cubic InLiMoOs (F-43m) by r2SCAN+SOC -> density of states within about 0.2 eV of the Fermi level 0.102 states/eV per atom
cubic CuNiTe (F-43m), -3% biaxial strain in (001), no Poisson relaxation by HSE06 -> lowest optical phonon at the zone centre (negative if imaginary) 131.9 cm⁻¹